Simulation summary

PBEsol gives HfZrGeSiO8 (space group I-4) (remark: doubtful: it includes the strain energy of another functional's geometry) a ΔE_mix vs. I-4 Zr2GeSiO8 and I-4 Hf2GeSiO8 of -0.816 meV/atom.